DFT results

1. zinc-blende gallium(III) arsenide, H interstitial, charge -1, atom: As with 4 Ga at 2.44 to 2.91 Å, 4.6 Å from the defect: HSE06 ΔSCF on r2SCAN geometries (remark: such values missed their lab check; one k-point can split like atoms by about 0.3 eV) As 3d core-level shift (CLS) referenced to the ideal bulk crystal -0.70 eV
2. cubic BAs in F-43m, Si on As's site, charge -1, atom: As with 4 B at 2.07 Å, 3.4 Å from the defect: PBEsol ΔSCF on r2SCAN geometries (remark: such values missed their lab check) As 3d core-level shift (CLS) referenced to the ideal bulk crystal -0.45 eV
3. Al2O3 on As-terminated In0.5Ga0.5As(001), As atom (bonded to 1 Al at 2.43 Å, 1 Ga at 2.43 Å and 1 In at 2.61 Å; 1.0 Å into the In0.5Ga0.5As from the interface) in a stack: HSE06 ΔSCF (remark: atoms' shifts narrowly missed their lab check; one small model of the interface; the alloy is an ordered stand-in) As 3d core-level shift with respect to the mean binding energy in the In₀.₅Ga₀.₅As interior -0.68 eV
4. diamond-cubic germanium in Fd-3m, no. 227, F-As pair (Fᵢ–As(Ge)), at the measured lattice, charge 0, atom: As with 4 Ge at 2.48 to 2.67 Å, part of the defect: HSE06 ΔSCF on r2SCAN geometries (remark: such values missed their lab check; one k-point can split like atoms by about 0.3 eV) As 3d BE shift referenced to the arsenic-on-germanium defect with charge +1 -0.56 eV
5. wurtzite gallium(III) nitride, B-As pair (B(Ga)–As(N)), charge 0, atom: As with 1 B at 2.02 Å and 3 Ga at 2.28 Å, part of the defect: HSE06 ΔSCF on r2SCAN geometries (remark: such values missed their lab check) As 3d BE shift referenced to the arsenic-on-gallium defect with charge +2 -5.14 eV